Q: What does HSE give for C on O's site next to a vacancy of O in monoclinic HfO2 [P21/c] (on the O site with 4 Hf neighbours at a mean 2.20 Å and the O site with 3 Hf neighbours at a mean 2.08 Å, net spin 0 μB at charge +2 and 1 μB at charge +1, in a metastable form at charge +2) (remark: one charge is never the lowest (negative U); a lower electronic state was found; such values missed their lab check)?
A: The relaxation energy (charge +2, from the geometry of charge +1) is 1.54 eV and the relaxation energy (charge +1, from the geometry of charge +2) is 3.23 eV.